Computed values

compound, space group, functional, result
HfLuO4Rb, Pmmn, HSEsol, formation energy from the elements -3.24 eV atom⁻¹
Cl6TaTl, C2/c, rev-vdW-DF2, volume 26.3 Å³/atom